Simulation summary

Crystal & Symmetry & Case & Method & Remark & Result \\
\hline
orthorhombic MnO$_{8}$Sc$_{2}$Te(112) surface & Cmmm & terminated by 4 O over MnSc$_{2}$Te & r2SCAN+U & - & sphere-integrated magnetisation of the outermost manganese atoms 2.43 Bohr magnetons \\
chalcopyrite As$_{2}$GeMg & - & V$_{Ge}$, at the chemical potential limit most favorable to the defect & r2SCAN with HSE06 band edges & further charges may be stable & midgap formation energy 1.92 eV \\
monoclinic ClInTe(010) surface & P2$_{1}$/c & terminated by Cl over In & r2SCAN+rVV10 & - & Cl surface-atom displacement along the outward normal, referenced to the slab center 0.58 Å \\
rhombohedral DyO$_{2}$Rb & R$\bar{3}$m & Zr$_{Dy}$, at the chemical potential limit most favorable to the defect & r2SCAN with HSE06 band edges & further charges may be stable & ΔE$_{f}$(q = +1) with the Fermi energy at the VBM -3.33 eV; ΔE$_{f}$(q = 0) with the Fermi energy at the VBM 1.21 eV \\